Calculated properties

compound  symmetry  case  theory  minimum plasma energy over polarizations [eV]  reflectivity at 633 nm [%]  localised surface plasmon Q factor (−ε_1/ε_2) for 633 nm light  L*  a* (CIE 1976 L*a*b*)  color coordinate b*
RaAcAu3Pb  P3m1, No. 156  wavelength: 633, thickness: 10  r²SCAN  1.71  60  0.43  80  0.00  7